We ran hybrid DFT (HSE06) on a sheet of PbAt2 (R-3m) (2 layers) and found that its electron affinity is 3.8 eV. When the (11-20) facet of trigonal AgCsTeCl6 (P312, trigonal) (thickness t = 10.4 Å) is calculated with DFT (LDA), the electron affinity is 4.8 eV. We ran MS1 on a slab cut parallel to the (11-20) plane of Cu2AgRu (around 8 Å in thickness) and found that its magnetic moment per atom is 0.1 μB per atom. We ran DFT-PBEsol on a neutral W vacancy (site 1 of 2) in trigonal WTiN2 (P3m1, trigonal) (32-atom supercell) and found that its D(E) averaged from about 0.4 eV below to about 0.4 eV above EF is 0.512 states/eV per atom.